Computed values

Crystal & Case & Theory & Remark & Result \\
\hline
layered hexagonal (held flat) GaN with Ca on 16.7% of the cation sites and Si on 16.7% of the cation sites & stress-free, one quasi-random Ga32Ca8Si8N48 cell & r2SCAN+rVV10 & - & V per cation 23.24 Å3; ratio of the c to the a lattice parameter 1.380 \\
polar Pca2₁ ZrO2 containing Sr on 3.12% of cation sites together with compensating O-site vacancies on 1.56% of O sites & in-plane lattice fixed to the polar phase's (001) plane at -1% biaxial strain, most stable orientation of this phase, one Zr31SrO63 special quasirandom structure & r2SCAN+rVV10 & - & V per cation 33.70 Å3; average in-plane normal stress, (σ_1 + σ_2)/2, tension positive -4.5 GPa \\
polar Pca2₁ Hf0.5Zr0.5O2 containing Sr on 3.12% of cation sites together with compensating O-site vacancies on 1.56% of O sites & (111) film, ε_xx = ε_yy = +2%, single SQS cell (Zr16Hf15SrO63) & r2SCAN+rVV10 & - & V per cation 34.53 Å3; average anion off-centering along the polar direction, relative to the fluorite sites 0.260 Å; average in-plane normal stress, (σ_1 + σ_2)/2, tension positive 6.3 GPa \\
wurtzite GaN co-doped with Mg on 4.17% of cation sites and O on 4.17% of anion sites & stress-free, one Ga46Mg2N46O2 SQS, most favourable unconstrained ferroelectric reversal path identified in a cell of 48 f.u. & r2SCAN+rVV10 & - & volume per cation at the transition state 23.27 Å3; transition-state c/a ratio 1.645; calculated energy gap (at the transition state) 2.12 eV \\
polar Pca2₁ HfO2 containing Sr on 3.12% of cation sites together with compensating O-site vacancies on 1.56% of O sites & (111) film, ε_xx = ε_yy = +3%, single SQS cell (Hf31SrO63) & r2SCAN+rVV10 & - & V per cation 34.50 Å3; average anion off-centering along the polar direction, relative to the fluorite sites 0.241 Å; average in-plane normal stress, (σ_1 + σ_2)/2, tension positive 8.7 GPa \\
h-BN-like AlN with 8.33% Gd substitution on the cation sublattice, layers constrained to be planar & wz (0001) in-plane lattice, ε_∥ = -3%, 1 SQS, Al44Gd4N48 & r2SCAN+rVV10 & - & V per cation 21.89 Å3; ratio of the c to the a lattice parameter 1.741; average in-plane normal stress, (σ_1 + σ_2)/2, tension positive -25.5 GPa \\
6.25 cat% La-doped polar orthorhombic HfO2 (Pca21) with charge-compensating vacancies on 1.56% of the oxygen sites and dopants sequentially filling neighboring cation layers perpendicular to the c axis & no applied stress, Hf30La2O63 supercell, polarization reversed uniformly by way of the tetragonal phase & r2SCAN+rVV10 & the tetragonal structure is distorted & volume per cation at the transition state 34.11 Å3; calculated energy gap (at the transition state) 4.26 eV \\
polar Pca2₁ phase of ZrO2 with 12.5 cat.% Sn & fully relaxed at zero stress, one Zr28Sn4O64 special quasirandom structure, uniform switching path that exchanges the polar and spacer layers & r2SCAN+rVV10 & another path to the same state is lower & volume per cation at the transition state 36.09 Å3; calculated energy gap (at the transition state) 4.62 eV \\